| formula | system | method | remark | bond dissociation energy at 0 K [eV] |
|---|---|---|---|---|
| gas-phase dissociation Rh(hfac)(CO) → Rh(hfac) + CO | hfac: hexafluoroacetylacetonato | B2GP-PLYP-D3(BJ)//ωB97X-D3(BJ) | not checked against measurements; a ground state's spin is unsure | 2.24 |
| unimolecular decomposition of C2F3Br(g) to C2F3(g) and Br(g) | parent molecule: bromotrifluoroethylene | r²SCAN-D4//ωB97X-D3(BJ) | not checked against measurements | 3.41 |